Simulation summary

We ran r²SCAN+rVV10 on InSn2I5 (space group I4/mcm) and found that its bulk modulus is 16 GPa. We ran r²SCAN+rVV10 on Pt3SnBi2 (space group Cmcm) and found that its bulk modulus is 130 GPa.